Computed values

## amorphous SiO2 with 4.1 OH per nm², C atom (in C2H6NSi; bonded to 3 H and N) of the adsorbed product of the step O-SiH(NMe2)2* → O-SiH(NMeCH2)* + HNMe2 (earlier: SiH(NMe2)3 binds at O-H and loses NMe2 as HNMe2), coverage 0.69 per nm²
PBEsol ΔSCF on r2SCAN+rVV10 geometries results
remark: not checked against measurements; one small patch, and a learned potential made the glass; the surface is metastable, as it has a lower form; the product may have lower forms
C 1s BE shift relative to C coordinated to 3 H and one N in tris(dimethylamino)silane (TDMAS) vapor: 0.22 eV